Calculated properties

With optB88-vdW on rev-vdW-DF2 geometries, we obtain for an ordered monolayer of the alcohol C10H5F17O (R-OH → RO* + ½ H2, R = 1H,1H,2H,2H-perfluorodecyl) on adsorbate-free Ni(111) surface (coverage 3.21 molecules nm⁻², 1 per surface cell) (remark: this kind of calculation missed its lab check; such changes were mostly too negative; noisy by about 0.05 eV) a change in work function on coating of -0.49 eV.
With harmonic transition-state theory on rev-vdW-DF2, we obtain for the reaction Ru(cymene)(chd)* → Ru(cymene)* + chd* on Ru(10-15) precovered with 11.8 H per nm² (1.69 nm² cell, chd: 1,3-cyclohexadiene, cymene: p-cymene) (remark: this method missed its lab check on clean surfaces' barriers; the barrier may be far too high, as the path may not begin at the reactant's lowest pose; may be too fast, as any rise to the separated fragments isn't counted) a log10 of the reaction probability per collision from the gas (300 °C, if the layer doesn't block it) of 0.0.
Calculations on an ordered monolayer of the thiol C12H26S (R-SH → RS* + ½ H2, R = dodecyl) on adsorbate-free TiC(100) (coverage 4.29 molecules nm⁻², 2 per surface cell) with BEEF-vdW on rev-vdW-DF2 geometries (remark: not checked against measurements) yield a reaction energy per molecule (from the uncoated surface and the gas, negative if favourable) of -0.92 eV and a work function of the uncoated surface of 4.65 eV.
Calculations on Si on Hf's site next to Si on Hf's site in HfSiO4 (space group I41/amd) (charge 0, atom: O with 2 Si at 1.64 to 1.69 Å, 1.7 Å from the defect) with HSE06 ΔSCF on r2SCAN geometries (remark: such values missed their lab check) yield a core-level O 1s binding-energy shift (relative to the perfect crystal) of 0.11 eV.
With LC-ωPBE-D3(BJ)/SMD//B3LYP-D4 with no outer waters, we obtain for the aqueous conversion of [Ni(C6H18N4)(H2O)2]²⁺ (octahedral, triplet, ligand bound by 4 amine N) to [Ni(C6H18N4)(H2O)]²⁺ (square pyramidal, triplet, ligand bound by 4 amine N) (balanced by liquid water; ligand, in any protonation state: triethylenetetramine) (remark: not checked against measurements) a standard Gibbs energy change at 25 °C of 2.4 kJ/mol.
With PBEsol with spin–orbit coupling + Landauer transport, we obtain for B at the Σ5 (310)[001] symmetric tilt grain boundary in bcc W (interstitial, 1.26 solute atoms per nm²) (remark: the same calculation in r2SCAN missed its lab check on pure metals' clean boundaries; may not be converged) a specific resistance added to the clean boundary's of -0.020 fΩ m², a specific resistance of 1.22 fΩ m², a mean electron reflection probability of 49.6 % and a Landauer conductance per area of 0.4067 ×10¹⁵ S/m².
With harmonic transition-state theory on rev-vdW-DF2, we obtain for H transfer from adsorbed HCHO to the surface, leaving adsorbed HCO, on Rh(111) already bearing 1.9 MeCp ligands per square nanometer (lateral cell area: 1.57 nm²) (remark: this method missed its lab check on clean surfaces' barriers; any barrier to entering the layer is left out) a log10 of the reaction probability per collision from the gas (300 °C, if the layer doesn't block it) of 0.0.
Calculations on the Sc–Nb complex (Sc<sub>Hf</sub>–Nb<sub>Hf</sub>) in monoclinic HfO<sub>2</sub> (charge +1, spin 1/2, about C1 symmetry, nucleus: Hf with 7 O at 2.03 to 2.23 Å, 2.15 Å from the atom with the most spin) with DD-PBE0 on HSE06 geometries (remark: the isotropic part lacks core polarization) yield an isotropic ¹⁷⁷Hf hyperfine coupling a of -17.8 MHz and an axial ¹⁷⁷Hf hyperfine coupling b (A∥ = a + 2b) of -0.68 MHz.
With HSE06 on r2SCAN+rVV10 geometries, we obtain for a polar o-phase (Pca21) Hf<sub>0.5</sub>Zr<sub>0.5</sub>O<sub>2</sub> (011) film with 8 layers of metal ions and vacuum on both sides (polar axis c, Hf and Zr in alternate planes, with 1 × (O added as a peroxide) on each face per 37 Å² cell, faces named by its polarization as cut) (remark: not checked against measurements; the film left that phase as it relaxed, and what it became depends on the search; the k-mesh can miss a band edge) an ionisation energy (polarization's positive face) of 7.29 eV, an ionisation energy (polarization's negative face) of 7.28 eV, an electron affinity (polarization's positive face) of 1.82 eV, an electron affinity (polarization's negative face) of 1.82 eV and a calculated band gap (counting any surface states) of 5.46 eV.
Calculations on Ca on Ga's site next to S on N's site in wurtzite GaN (space group P63mc) (net spin 1 μB at charge +1 and 0 μB at charge 0) with r²SCAN (remark: one charge would lose its carrier to a band; from an extrapolated curve; such barriers missed their lab check, and real ones can be far lower) yield a classical capture barrier from the configuration-coordinate curves (electron capture at charge +1) of 2.03 eV and a Marcus capture barrier (hole capture at charge 0) of 0.09 eV.
With binary-encounter-Bethe (BEB) theory on G0W0 levels//ωB97X-D3(BJ), we obtain for gaseous Nb(NtBu)F3 (name: (tert-butylimido)trifluoroniobium) (remark: not checked against measurements) a peak total electron-impact ionization cross section of 20.6 Å² and an electron energy at the peak of the ionization cross section of 87 eV.
Calculations on the reaction Mo(CH2CHCH2)Cp(CO)2* → Mo(CH2CCH2)Cp(CO)2* + H* on Mo(321) with harmonic transition-state theory on r2SCAN+rVV10//rev-vdW-DF2 (remark: the same calculation in rev-vdW-DF2 missed its lab check on barriers; an adsorbate's ring lies on the surface, and has nearly left its metal; the barrier may be too low, as DFT didn't follow the whole path; the barrier may be far too high, as the path may not begin at the reactant's lowest pose) yield a log10 of the forward rate constant in s⁻¹ (200 °C) of 4.3, a log10 of the forward rate constant in s⁻¹ (300 °C) of 5.9 and a log10 of the forward rate constant in s⁻¹ (400 °C) of 7.0.